DFT results

According to r²SCAN+rVV10//rev-vdW-DF2, SiF* on Rh(100) (1.16 nm² cell) (remark: lies above a mixture of thinner and denser layers in rev-vdW-DF2) has an average formation energy per adsorbate at a coverage of 2.6 nm⁻², relative to gas-phase HF, SiH4 and H2 of -4.17 eV.